Calculations on SnHfO3 in R-3, #148 ((0001) plane strained biaxially by -1.5%) with PBE0@PBE yield a calculated band-gap energy of 3.68 eV.